{"formula": "MoW3Se8", "sg": "P-6m2, hexagonal", "case": "calculated at 300 K", "xc": "r2SCAN+rVV10", "phonon frequency at which cumulative κ_lat reaches 50% of the total [cm⁻¹]": 70, "phonon frequency at which cumulative κ_lat reaches 90% of the total [cm⁻¹]": 112}
{"formula": "Pt2Sr3O6", "sg": "C2/c, monoclinic", "case": "calculated at 600 K", "xc": "r2SCAN", "phonon frequency at which cumulative κ_lat reaches 50% of the total [cm⁻¹]": 58, "phonon frequency at which cumulative κ_lat reaches 90% of the total [cm⁻¹]": 175}